Simulation summary

Task: estimate the the study of a defect (r2SCAN+rVV10, along one configuration coordinate) result for Zn vacancy in HgZn3Se4 (Pmn21).
Answer: HR factor of the defect 101.9

Task: estimate the r2SCAN0 result for Ca<sub>7</sub>Mg<sub>24</sub>InO<sub>32</sub> (Fmmm).
Answer: V/N 10.3 Å³/atom